First-principles data

crystal  symmetry  system  method  remark  result
orthorhombic IrGaGe$_2$  Cmcm  (010) surface plane, 12.8 Å thin film  r2SCAN+SOC  -  calculated E$_g$ 0.0 eV
monoclinic Zn$_8$S$_3$Se$_2$Te$_3$  Pm  substitutional Sb on the Se site (site 2 of 2), 1 in every 4 substituted  PBEsol  doubtful  total magnetic moment per cell 0.333 Bohr magnetons; largest local spin magnetic moment μ$_{spin}$ 0.079 Bohr magnetons
rhombohedral Ti$_2$ZrMoC$_4$  R3m  -  r2SCAN  -  unit cell dimension a 3.131 Å; unit-cell parameter c 30.71 Å
tetragonal Hf$_4$NiSi  P4/mcc  -  HSE06  -  D(E) averaged from about 0.4 eV below to about 0.4 eV above E$_F$ 0.689 states/eV per atom
tetragonal LaNbPO  P4/nmm  -  SevenNet-l3i5 (machine-learned potential)  without LO-TO splitting  highest phonon wavenumber at q = 0 (without LO–TO splitting) 412 cm^-1
rhombohedral ordered ScTe$_{0.5}$Se$_{0.5}$  R-3m  neutral Se self-interstitial, 28-atom supercell  HSE06  -  D(E) averaged from about 0.4 eV below to about 0.4 eV above E$_F$ 0.430 states/eV per atom
tetragonal RuIrCu$_2$Al$_8$  P422  neutral Ir vacancy, 48-atom supercell  PBEsol  -  D(E) averaged from about 0.4 eV below to about 0.4 eV above E$_F$ 0.432 states/eV per atom
monoclinic Y$_2$Sc$_5$N$_7$  C2/m  (100) surface plane, 10.2 Å thin film  HSE06  -  calculated minimum direct energy gap 1.868 eV
monoclinic Zn$_3$SeTe$_2$  Cc  -  r2SCAN  -  effective mass of electrons 0.11 m₀
tetragonal ordered Zr$_2$Ge$_{0.5}$Si$_{0.5}$  P4/mcc  -  WC  -  D(E) averaged from about 0.4 eV below to about 0.4 eV above E$_F$ 0.608 states/eV per atom
YPdAs  P31m  neutral As vacancy (next to 3 Pd and 6 Y), 27-atom cell, from the pure elements  mBEEF  doubtful: it includes the strain energy of another functional's geometry  E$_{form}$ 4.1 eV
Fe2CoGe  F-43m  (110) surface, 6.0 Å film  PBEsol  -  calculated E$_g$ 0.0 eV